r²SCAN+rVV10 run on SiO₂ (amorphous, 4.1 surface F per nm²), surface Si atom (bonded to 4 O, and to N of the adsorbate; 1.2 Å below the adsorbate-free surface's top heavy atom) beside intact adsorbed Hf(NEtMe)4, coverage 0.69 per nm² (remark: one small patch, and a learned potential made the glass; the surface is metastable, as it has a lower form) finished: smallest bonded Si–O distance = 1.66 Å, max. Si-O bond distance = 1.81 Å, Si–N(ads) bond length = 1.88 Å